Computed values

Task: estimate the r2SCAN ΔSCF on r2SCAN+rVV10 geometries result for a surface Hf atom (bonded to 6 O, and to O of the adsorbate; 1.6 Å below the adsorbate-free surface's top heavy atom; one of 2 alike) beside intact adsorbed SO2 on hydroxylated monoclinic HfO2(-111), with 2.3 terminal OH and 2.3 bridging OH per nm² (coverage 0.76 per nm²) (remark: its lab check passed, but had no case like this; less sure for a transition metal in a compound).
Answer: E_B(Hf 4f7/2) − E_B(substrate Hf 4f7/2) 0.30 eV, Hf 4f7/2 core-level shift excluding final-state screening, relative to the same line of the substrate 0.15 eV and final-state (screening) contribution to the Hf 4f7/2 binding energy shift from the substrate line 0.15 eV